- tetragonal ordered W0.5Mo0.5O3 in P4/n, +1.2% equibiaxial strain in (001): GGA-PBEsol lattice constant a 5.250 angstrom, c 7.962 angstrom, calculated density 5.687 g/cm³, mean distance to the closest neighbouring atom 1.808 angstrom, shortest O nearest-neighbour distance 1.714 angstrom, longest O bond length in the first coordination shell 1.902 angstrom
- ZrNBr, atomically thin sheet, -1% equibiaxial in-plane strain: DFT-LDA hole effective mass mh* harmonically averaged over directions 1.719 m_e, ΔE vs. the undeformed cell 2.912 meV per atom, average in-plane stress σ2D (+ tensile, − compressive) -2.566 N/m
- monoclinic ordered GaTe0.5Se0.25S0.25 in Cm: PBE+D3(BJ) formation energy from the elements -0.4 eV/atom
- rhombohedral CSi9 in R3m: r2SCAN meta-GGA density of states within about 0.2 eV of the Fermi energy 0.030 states/eV per atom
- GeBi4Te7 in P-3m1: HSE06@PBE computed minimum direct band gap 0.649 eV [expt.: band gap = 0.22 eV (0 K)]
- Ga3AlSb4 in R3m: PET-OMat-S (machine-learned potential) formation energy from the elements -0.1 eV/atom
- monoclinic ordered Mg0.5Zn0.5WO4 in P2: HSE06@PBE computed band gap Eg 4.9 eV
- trigonal SnCd2MgO4 in P3m1: r2SCAN meta-GGA formation energy from the elements -1.4 eV/atom